Simulation summary

formula & case & method & remark & result \\
\hline
H_i in a-Sn-Zn-O (Sn:Zn = 1:1) & averaged over sites & DD-PBE0 & a learned potential made the glass; not checked against measurements; some of its traps are shallow in r2SCAN, and may ionise in a larger cell & trap depth E_c − E_t (+/-) -0.33 eV; depth of the ε(+1/-1) transition level below the CBM, after any downhill hop at each charge -0.33 eV \\
F on O's site in amorphous In-Ga-Zn oxide (In:Ga:Zn = 2:1:2) & at an O site originally bonded to Zn at 2.00 Å, Zn at 2.10 Å, In at 2.15 Å, In at 2.18 Å & r2SCAN & a learned potential made the glass; not checked against measurements; one site in one model; in a larger cell the conduction band may take its electrons; includes a lasting rearrangement of the glass & trap depth E_c − E_t (+/-) -1.66 eV \\